Boltzmann equation in r2SCAN+U+rVV10 run on ScTe2 (space group Pnma, no. 62), temperature: 300 finished: directionally averaged lattice thermal conductivity κ_lat at 300 K from r2SCAN+U with van der Waals corrections = 2.1 W/(m K), lattice thermal conductivity along the least conductive direction at 300 K (BTE, r2SCAN+U) = 1.39 W/(m K), lattice thermal conductivity anisotropy κ_max/κ_min at 300 K (r2SCAN+U, BTE) = 2.45, average frequency-normalised phonon broadening at 300 K from r2SCAN+U Boltzmann transport calculations = 1.75 %, wave-like tunneling fraction of the lattice thermal conductivity at 300 K from the Boltzmann transport equation with r2SCAN+U = 5.55 %